Calculated properties

We ran HSE on an As–S defect pair (As_Si–S_O) in alpha-quartz O2Si (most stable configuration of each charge state) (remark: not checked against measurements) and found that its change in defect formation energy at -1.5% volumetric strain under hydrostatic deformation, charge state -1, Fermi level at the VBM is 99 meV, its change in defect formation energy at +1.5% volumetric strain under hydrostatic deformation, charge state -1, Fermi level at the VBM is -92 meV, its formation enthalpy change of the defect in charge state -1 with -2% equibiaxial strain in the (001) plane, Fermi energy at the valence-band edge is 288 meV, its formation enthalpy change of the defect in charge state -1 with +2% equibiaxial strain in the (001) plane, Fermi energy at the valence-band edge is -248 meV, its change in defect formation energy at -1% strain under uniaxial stress along [100] for charge state -1, most favorable orientation, Fermi level at the VBM is 25 meV and its change in defect formation energy at +1% strain under uniaxial stress along [100] for charge state -1, most favorable orientation, Fermi level at the VBM is -114 meV. We ran HSE on a Zn–H defect pair (Zn_Ga–H_i) in zinc-blende GaSb (most stable configuration of each charge state) (remark: not checked against measurements) and found that its hydrostatic strain-induced shift in formation energy for charge state q = 0 at ΔV/V = -1.5% is 60 meV, its hydrostatic strain-induced shift in formation energy for charge state q = 0 at ΔV/V = +1.5% is -59 meV, its change in defect formation energy at +2% biaxial strain in the (001) plane, most favorable orientation, charge state 0 is -99 meV, its strain-induced shift in formation energy for the lowest-energy defect orientation, uniaxial stress along [110], -1% strain, q = 0 is 18 meV and its strain-induced shift in formation energy for the lowest-energy defect orientation, uniaxial stress along [110], +1% strain, q = 0 is -29 meV. We ran HSE on a Ga–Ta defect pair (Ga_Hf–Ta_Hf) in HfO4Zr (No. 7) (chemically ordered alloy, most stable configuration at every charge state) (remark: not checked against measurements) and found that its hydrostatic strain-induced shift in formation energy for charge state q = 0 at ΔV/V = -1.5% is -94 meV, its hydrostatic strain-induced shift in formation energy for charge state q = 0 at ΔV/V = +1.5% is 75 meV, its formation energy at -2% (001) biaxial strain relative to the unstrained crystal, q = 0 is -199 meV, its formation energy at +2% (001) biaxial strain relative to the unstrained crystal, q = 0 is 10 meV, its ΔE^f (q = 0, σ ∥ [100], ε = -1%) is 11 meV and its ΔE^f (q = 0, σ ∥ [100], ε = +1%) is -28 meV. We ran HSE on the Ni interstitial in zinc-blende AsGa (most stable configuration of each charge state) and found that its change in defect formation energy at -1.5% volumetric strain under hydrostatic deformation, charge state +1, Fermi level at the VBM is 51 meV, its change in defect formation energy at +1.5% volumetric strain under hydrostatic deformation, charge state +1, Fermi level at the VBM is -48 meV, its strain-induced change in formation energy of the defect in charge state +1 with the Fermi level at the valence band maximum, most favourable orientation, (001) biaxial strain of -2% is 88 meV, its strain-induced change in formation energy of the defect in charge state +1 with the Fermi level at the valence band maximum, most favourable orientation, (001) biaxial strain of +2% is 7 meV, its change in defect formation energy at -1% strain under uniaxial stress along [110] for charge state +1, most favorable orientation, Fermi level at the VBM is 68 meV and its change in defect formation energy at +1% strain under uniaxial stress along [110] for charge state +1, most favorable orientation, Fermi level at the VBM is 2 meV. We ran HSE on a F–Sr defect pair (F_O–Sr_La) in rhombohedral AlLaO3 (No. 167) (most stable configuration of each charge state) (remark: rough, as the host's stress is far from linear; the supercell may bias an open shell's anisotropy; depends on the cell's size; not checked against measurements) and found that its change in defect formation energy at -1.5% volumetric strain under hydrostatic deformation, charge state +1, Fermi level at the VBM is 23 meV, its change in defect formation energy at +1.5% volumetric strain under hydrostatic deformation, charge state +1, Fermi level at the VBM is -28 meV and its change in defect formation energy at +1% strain under uniaxial stress along [100] for charge state +1, most favorable orientation, Fermi level at the VBM is -6 meV. When S on Ge's site next to interstitial O in diamond-cubic Ge (Fd-3m) (in its lowest form at each charge) is calculated with HSE, the change in defect formation energy at -1.5% volumetric strain under hydrostatic deformation, charge state +2, Fermi level at the VBM is 110 meV, the change in defect formation energy at +1.5% volumetric strain under hydrostatic deformation, charge state +2, Fermi level at the VBM is -109 meV, the strain-induced change in formation energy of the defect in charge state +2 with the Fermi level at the valence band maximum, most favourable orientation, (001) biaxial strain of -2% is 369 meV, the change in defect formation energy at -1% strain under uniaxial stress along [110] for charge state +2, most favorable orientation, Fermi level at the VBM is 139 meV and the change in defect formation energy at +1% strain under uniaxial stress along [110] for charge state +2, most favorable orientation, Fermi level at the VBM is -2 meV. We ran HSE on a Sn–Cu defect pair (Sn_Hf–Cu_i) in monoclinic HfO2 (No. 14) (most stable configuration of each charge state) (remark: not checked against measurements) and found that its change in defect formation energy at -1.5% volumetric strain under hydrostatic deformation, charge state +1, Fermi level at the VBM is 125 meV, its change in defect formation energy at +1.5% volumetric strain under hydrostatic deformation, charge state +1, Fermi level at the VBM is -152 meV, its formation enthalpy change of the defect in charge state +1 with -2% equibiaxial strain in the (001) plane, Fermi energy at the valence-band edge is 63 meV, its formation enthalpy change of the defect in charge state +1 with +2% equibiaxial strain in the (001) plane, Fermi energy at the valence-band edge is -153 meV, its formation energy change ΔE_form at the VBM for defect charge +1 (uniaxial stress ∥ [100], -1% strain) is 11 meV and its formation energy change ΔE_form at the VBM for defect charge +1 (uniaxial stress ∥ [100], +1% strain) is -12 meV. We ran HSE on a Sc–Y defect pair (Sc_Al–Y_Al) in wurtzite AlN (most stable configuration of each charge state) (remark: not checked against measurements) and found that its change in defect formation energy at -1.5% volumetric strain under hydrostatic deformation, charge state -1, Fermi level at the VBM is 442 meV, its change in defect formation energy at +1.5% volumetric strain under hydrostatic deformation, charge state -1, Fermi level at the VBM is -433 meV, its formation enthalpy change of the defect in charge state -1 with -2% equibiaxial strain in the (001) plane, Fermi energy at the valence-band edge is 1078 meV, its formation enthalpy change of the defect in charge state -1 with +2% equibiaxial strain in the (001) plane, Fermi energy at the valence-band edge is -1162 meV, its change in defect formation energy at -1% strain under uniaxial stress along [100] for charge state -1, most favorable orientation, Fermi level at the VBM is 185 meV and its change in defect formation energy at +1% strain under uniaxial stress along [100] for charge state -1, most favorable orientation, Fermi level at the VBM is -225 meV. We ran HSE on a Ca–Li defect pair (Ca_Ga–Li_i) in β-Ga2O3 (No. 12) (most stable configuration of each charge state) (remark: the supercell may bias an open shell's anisotropy; not checked against measurements) and found that its change in defect formation energy at -1.5% volumetric strain under hydrostatic deformation, charge state +1, Fermi level at the VBM is 322 meV, its change in defect formation energy at +1.5% volumetric strain under hydrostatic deformation, charge state +1, Fermi level at the VBM is -323 meV, its formation enthalpy change of the defect in charge state +1 with -2% equibiaxial strain in the (001) plane, Fermi energy at the valence-band edge is 783 meV, its formation enthalpy change of the defect in charge state +1 with +2% equibiaxial strain in the (001) plane, Fermi energy at the valence-band edge is -682 meV, its formation energy change ΔE_form at the VBM for defect charge +1 (uniaxial stress ∥ [100], -1% strain) is 157 meV and its formation energy change ΔE_form at the VBM for defect charge +1 (uniaxial stress ∥ [100], +1% strain) is -156 meV. When Y on Hf's site next to interstitial H in HfSiO4 (I41/amd) (in its lowest form at each charge) is calculated with HSE (remark: not checked against measurements), the hydrostatic strain-induced shift in formation energy for charge state q = 0 at ΔV/V = -1.5% is 210 meV, the hydrostatic strain-induced shift in formation energy for charge state q = 0 at ΔV/V = +1.5% is -208 meV, the formation energy at -2% (001) biaxial strain relative to the unstrained crystal, q = 0 is 390 meV, the formation energy at +2% (001) biaxial strain relative to the unstrained crystal, q = 0 is -349 meV, the strain-induced shift in formation energy for the lowest-energy defect orientation, uniaxial stress along [100], -1% strain, q = 0 is 67 meV and the strain-induced shift in formation energy for the lowest-energy defect orientation, uniaxial stress along [100], +1% strain, q = 0 is -110 meV. We ran HSE on a P–Ga defect pair (P_N–Ga_i) in alpha-GaN (most stable configuration of each charge state) (remark: not checked against measurements) and found that its change in defect formation energy at -1.5% volumetric strain under hydrostatic deformation, charge state +1, Fermi level at the VBM is 616 meV, its change in defect formation energy at +1.5% volumetric strain under hydrostatic deformation, charge state +1, Fermi level at the VBM is -598 meV, its formation enthalpy change of the defect in charge state +1 with -2% equibiaxial strain in the (001) plane, Fermi energy at the valence-band edge is 820 meV, its formation enthalpy change of the defect in charge state +1 with +2% equibiaxial strain in the (001) plane, Fermi energy at the valence-band edge is -712 meV, its change in defect formation energy at -1% strain under uniaxial stress along [100] for charge state +1, most favorable orientation, Fermi level at the VBM is 121 meV and its change in defect formation energy at +1% strain under uniaxial stress along [100] for charge state +1, most favorable orientation, Fermi level at the VBM is -165 meV. When Ti incorporated on the Zn sublattice in zinc-blende SeZn (most stable configuration of each charge state) is calculated with HSE (remark: not checked against measurements), the change in defect formation energy at -1.5% volumetric strain under hydrostatic deformation, charge state +2, Fermi level at the VBM is 85 meV, the change in defect formation energy at +1.5% volumetric strain under hydrostatic deformation, charge state +2, Fermi level at the VBM is -84 meV, the strain-induced change in formation energy of the defect in charge state +2 with the Fermi level at the valence band maximum, most favourable orientation, (001) biaxial strain of -2% is 203 meV, the strain-induced change in formation energy of the defect in charge state +2 with the Fermi level at the valence band maximum, most favourable orientation, (001) biaxial strain of +2% is 91 meV, the change in defect formation energy at -1% strain under uniaxial stress along [110] for charge state +2, most favorable orientation, Fermi level at the VBM is 112 meV and the change in defect formation energy at +1% strain under uniaxial stress along [110] for charge state +2, most favorable orientation, Fermi level at the VBM is 26 meV.